First-principles data

Zr₃HfS₈ in P4̄3m by SevenNet-l3i5 (machine-learned potential) => lowest optical phonon frequency at Γ (imaginary shown as negative) -59.38 1/cm
BN, sheet, +2% biaxial strain in its plane by DFT-PBE => lowest optical phonon frequency at Γ (imaginary shown as negative) 805.2 1/cm
Ga₈Se₇S in P3m1 by PET-MAD-S 1.6+D3(BJ) (machine-learned potential) => lowest optical phonon frequency at Γ (imaginary shown as negative) 13.15 1/cm
sphalerite ZnTe, (001) plane strained biaxially by +1.2% by BLYP+D3 => lowest optical phonon frequency at Γ (imaginary shown as negative) 175.7 1/cm
Sc5In2N7 in C2/m by SevenNet-l3i5 (machine-learned potential) => lowest optical phonon frequency at Γ (imaginary shown as negative) 116.0 1/cm
AlScInN₃ in P3m1 by PET-MAD-S 1.6 (machine-learned potential) => lowest optical phonon frequency at Γ (imaginary shown as negative) 144.4 1/cm
orthorhombic tridymite (SiO₂) in C222₁, -0.8% axial strain in the [100] direction by non-SCC DFTB (tight binding) => lowest optical phonon frequency at Γ (imaginary shown as negative) 59.45 1/cm
GaInSeTe in P6̄m2, pressure: 4 GPa by MACE-MPA-0+D3(BJ) (machine-learned potential) => lowest optical phonon frequency at Γ (imaginary shown as negative) 18.87 1/cm